First-principles data

GGA-PBE predicts that CrSI (P4$_{2}$/mmc, #131) has a max. atomic moment of 2.76 Bohr magnetons, a magnetisation μ$_{0M}$ of 0.47 T, a magnitude of the spin polarisation of the Fermi-level density of states of 100 % and a lowest energy among non-FM spin configurations, referenced to FM of 5 meV per magnetic atom.